Crystal & Space group & System & Method & Formation energy of H_i⁺ at the VBM [eV] \\
\hline
ordered Cd$_{0.5}$Zn$_{0.5}$SnAs$_{2}$ & I$\bar{4}$ & H in an interstitial position & r²SCAN+rVV10, against HSE06's band edges & 1.07 \\
ordered K$_{0.5}$Na$_{2.5}$As & Immm & H in an interstitial position & r²SCAN+rVV10, against HSE06's band edges & 0.34 \\